La3PtTe2 (space group I4/mmm), (100) slab, 4.5 Å film | rev-vdW-DF2 (remark: doubtful: it includes the strain energy of another functional's geometry) | surface energy per unit area 0.9 J m-2